Calculated properties

| compound | symmetry | theory | C33 [GPa] | C44 [GPa] | Voigt-Reuss-Hill Poisson ratio ν_VRH | polycrystalline longitudinal sound velocity [km/s] | polycrystalline transverse sound velocity [km/s] | Debye temperature from elastic constants [K] |
|---|---|---|---|---|---|---|---|---|
| Cu₈NiTi₃ | P3̄m1, no. 164 | GGA-PBEsol | 278.4 | 50.21 | 0.421 | 4.845 | 1.785 | 260.7 |
| V₃Ta₂TiN₆ | P3m1, no. 156 | GGA-PBEsol | 875.0 | 226.1 | 0.214 | 8.282 | 4.997 | 780.6 |